Simulation summary

near-interface V_O–H defect in the o-Hf0.5Zr0.5O2(100)/a-SiO2 stack, located 1.8 Å inside the orthorhombic Hf0.5Zr0.5O2 layer from interface 2; HSE06 (remark: one site in one model; the passivant doesn't stay bonded at the defect; its depth differs with its charge; not checked against measurements); hydrogen binding energy (positive when bound, relative to the free atom) for a charge-conserving reaction at q = +2 2.39 eV; binding energy (positive if bound) relative to a free H atom (Fermi level at the VBM of orthorhombic Hf0.5Zr0.5O2) 5.94 eV; binding energy (positive if bound) relative to a free H atom (Fermi level at mid-gap of orthorhombic Hf0.5Zr0.5O2) 3.16 eV